Computed values

## ordered Cs2Tl2Te2Se0.5S0.5 (P-1), -2.25% isotropic strain within the (001) plane
HSE06 hybrid DFT results
calculated electronic band gap: 0.00 eV